Simulation summary

beta-Br4Ge (+1.5% biaxial strain in the (001) plane) was studied in r2SCAN+D3(BJ), where its longest Ge bond length in the first coordination shell equals 2.284 angstrom and its out-of-plane strain ε_⊥ for the (001) orientation equals -0.793 %.